Simulation summary

At the RPA on RPBE's orbitals, for r2SCAN+rVV10's lowest face level, cristobalite-type BPO4 (I-4) shows a RPA surface energy of 0.88 J/m^2.